DFT results

Calculations on an O atom (bonded to 3 In and 1 Ga at 2.09 to 2.13 Å) in amorphous indium-gallium oxide (3:1 In:Ga) (non-defective cell, melt-quench realization 1) with LAK on r2SCAN geometries (remark: such values missed their lab check; a learned potential made the glass) yield a ¹⁷O QCC (C_Q) of 1.61 MHz. Calculations on an O atom (bonded to 3 In and 1 Ga; 4.00 Å from the defect) at interstitial H (charge -1; as H on metal; nearest metals Ga at 1.7 Å, Zn at 1.9 Å, Ga at 2.4 Å, Ga at 2.6 Å and Ga at 3.2 Å) in melt-quenched amorphous InGaZnO4 (quench rate 3 K/ps) with HSE06 on r2SCAN geometries (remark: such values missed their lab check; a learned potential made the glass; usually not the lowest form at this charge) yield a ¹⁷O QCC (C_Q) of -2.74 MHz. With DFT-r2SCAN, we obtain for an O atom (bonded to 4 In at 2.09 to 2.29 Å) in amorphous In-Ga-Zn-O (In:Ga:Zn = 10:1:1) (non-defective cell, melt-quench realization 2) (remark: such values missed their lab check; a learned potential made the glass) a ¹⁷O QCC (C_Q) of -2.97 MHz and an EFG asymmetry parameter η of 0.61. With LAK on r2SCAN geometries, we obtain for an O atom (bonded to 1 In and 3 Zn; 3.50 Å from the defect) at an O vacancy holding one H (charge -1; as H on metal; the missing O was bonded to 1 In, 1 Ga and 2 Zn; nearest metals Zn at 2.0 Å, Ga at 2.0 Å, In at 2.1 Å, Zn at 2.3 Å and Zn at 3.4 Å) in amorphous In-Ga-Zn-O (In:Ga:Zn = 1:1:2) (remark: such values missed their lab check; a learned potential made the glass; it may ionize in a larger cell; metals trap two of the electrons, and in HSE06 such forms are almost never as stable as charge +1) a ¹⁷O QCC (C_Q) of 1.40 MHz. With LAK on r2SCAN geometries, we obtain for an O atom (bonded to 2 In and 1 Ga; 4.00 Å from the defect) at interstitial H (charge -1; as H on metal; nearest metals In at 1.9 Å, In at 1.9 Å, In at 2.9 Å, Zn at 3.3 Å and Ga at 3.4 Å) in amorphous In-Ga-Zn-O (In:Ga:Zn = 2:1:1) (remark: such values missed their lab check; a learned potential made the glass; usually not the lowest form at this charge) a ¹⁷O QCC (C_Q) of 4.74 MHz. Calculations on an O atom (bonded to 2 In and 1 Ga at 1.93 to 2.27 Å) in amorphous In-Ga-Zn oxide (In:Ga:Zn = 1:4:1) (defect-free, quenched sample 2) with HSE06 on r2SCAN geometries (remark: such values missed their lab check; a learned potential made the glass) yield a ¹⁷O QCC (C_Q) of 5.01 MHz. Calculations on an O atom (bonded to 1 In and 2 Ga; 2.81 Å from the defect) at an O vacancy (charge +2; the missing O was bonded to 2 In and 1 Ga; nearest metals In at 2.1 Å, In at 2.4 Å, Ga at 2.6 Å, Ga at 3.6 Å and In at 3.7 Å) in amorphous In-Ga oxide (In:Ga = 1:1) with LAK on r2SCAN geometries (remark: such values missed their lab check; a learned potential made the glass; includes a lasting rearrangement of the glass) yield a ¹⁷O QCC (C_Q) of 5.99 MHz. Calculations on an O atom (bonded to 2 In and 1 Ga; to 2 In, 1 Ga and 1 Zn without the defect; 2.41 Å from the defect) at interstitial H (charge -1; as H on metal; nearest metals In at 1.8 Å, Zn at 1.9 Å, In at 2.3 Å, Ga at 2.5 Å and Zn at 3.4 Å) in amorphous In-Ga-Zn-O (In:Ga:Zn = 5:1:3) with HSE06 on r2SCAN geometries (remark: such values missed their lab check; a learned potential made the glass; usually not the lowest form at this charge) yield a ¹⁷O QCC (C_Q) of 4.71 MHz.